Simulation summary

H2O(ads) → OH(ads) + H(ads) on Mo(110) at an O precoverage of 8.0 nm⁻², 1.12 nm² cell by harmonic transition-state theory on rev-vdW-DF2 (remark: this method missed its lab check on clean surfaces' barriers; the barrier may be too high, as the path starts above the reactants' lowest state; any barrier to entering the layer is left out) → log10 of the reactive uptake coefficient at 300 °C, excluding site blocking by the layer -1.9
surface reaction O2(ad) → 2 O(ad) on Ru(0001) with coadsorbed cyclopentadienyl at 1.3 nm⁻², 1.59 nm² cell by harmonic transition-state theory on RPBE//rev-vdW-DF2 (remark: any barrier to entering the layer is left out) → log10 of the reactive uptake coefficient at 300 °C, excluding site blocking by the layer 0.0
reaction Cu(hfac)2* → Cu(CF3C(O)CC(CF3)O)(hfac)* + H* on Al-terminated θ-CuAl2(001) precovered with 2.7 CH3 per nm², 1.83 nm² cell, hfac: hexafluoroacetylacetonate by harmonic transition-state theory on optB88-vdW//rev-vdW-DF2 (remark: the same calculation in rev-vdW-DF2 missed its lab check on clean surfaces' barriers; the barrier may be too high, as the path starts above the reactants' lowest state; the surface itself rearranges; may be too fast, as any rise to the separated fragments isn't counted) → log10 of the reactive uptake coefficient at 300 °C, excluding site blocking by the layer 0.0
the reaction N2H4* → 2 NH2* on Ir(111) precovered with 3.9 NH per nm², 1.03 nm² cell by harmonic transition-state theory on r2SCAN+rVV10//rev-vdW-DF2 (remark: the same calculation in rev-vdW-DF2 missed its lab check on clean surfaces' barriers; the layer has a lower arrangement that the search missed; the search may have missed a lower arrangement of the layer; any barrier to entering the layer is left out) → log10 of the reactive uptake coefficient at 300 °C, excluding site blocking by the layer 0.0
conversion of the SiI3OC(CH3)(CHC(CH3)(O)) adsorbate to acetylacetonate and SiI3 adspecies at the Si-terminated (011) surface of the MnP-type phase of RhSi (unit cell with b < a < c), acac: acetylacetonate by harmonic transition-state theory on rev-vdW-DF2 (remark: this method missed its lab check on barriers; only an estimate, as no saddle converged; a reactant or product has no intact minimum; further bonds break past the saddle) → log10 of the reactive sticking coefficient at 300 °C 0.0
reaction AlH3(N(CH3)3)* → AlH2(N(CH3)3)* + H* on Al/Ni-terminated NiAl(110) precovered with 22.4 Ni per nm², 0.94 nm² cell by harmonic transition-state theory on rev-vdW-DF2 (remark: this method missed its lab check on clean surfaces' barriers; may be too fast, as any rise to the separated fragments isn't counted) → log10 of the reactive sticking coefficient at 300 °C 0.0
SiH2I2(ads) → SiHI2(ads) + H(ads) on MoSi2(112) (tetragonal, Si termination, O precoverage 12.1 nm⁻²), 1.24 nm² cell by harmonic transition-state theory on RPBE//rev-vdW-DF2 (remark: the layer has a lower arrangement that the search missed; the surface itself rearranges; may include a further rebuilding of the surface) → log10 of the reactive uptake coefficient at 300 °C, excluding site blocking by the layer -19.1
reaction Rh(C2H4)2(Cp)* → Rh(C2H4)2* + (Cp)* on Rh(111) precovered with 12.7 H per nm², 1.57 nm² cell by harmonic transition-state theory on rev-vdW-DF2 (remark: this method missed its lab check on clean surfaces' barriers; any barrier to entering the layer is left out; DFT didn't follow the whole path; the saddle is mainly another motion than the bond's breaking; may be too fast, as any rise to the separated fragments isn't counted) → log10 of the reactive uptake coefficient at 300 °C, excluding site blocking by the layer 0.0
reaction AlH2(EtCp)* → AlH2* + (EtCp)* on Al/Ir-terminated IrAl(110) by harmonic transition-state theory on optB88-vdW//rev-vdW-DF2 (remark: the same calculation in rev-vdW-DF2 missed its lab check on barriers; the path may rise further; only an estimate, as no saddle converged) → log10 of the reactive sticking coefficient at 300 °C 0.0
splitting of surface-bound Si2H6 into surface-bound SiH3SiH2 and one hydrogen adatom on the Si termination of C54-TiSi2(111) precovered with CH3CH(CH3)O at an areal density of 4.4 nm⁻², 1.36 nm² cell by harmonic transition-state theory on RPBE//rev-vdW-DF2 (remark: the layer has a lower arrangement that the search missed; the surface itself rearranges; counts from the reactant's rearranged layer; the top may be too high, as its layer is in a higher form than the reactant's; the search may have missed a lower arrangement of the layer; the barrier may be far too high, as the top wasn't joined to the reactant; no saddle, as the path falls straight to the products; further bonds break past the saddle) → log10 of the reactive uptake coefficient at 300 °C, excluding site blocking by the layer -22.8